First-principles data

## non-crystalline InGaZnO4 formed by cooling at 3 kelvin per picosecond, O atom (bonded to 1 In and 2 Ga at 1.89 to 2.17 Å), defect-free, quenched sample 3
LAK on r2SCAN geometries results
remark: such values missed their lab check; a learned potential made the glass
¹⁷O C_Q: 4.84 MHz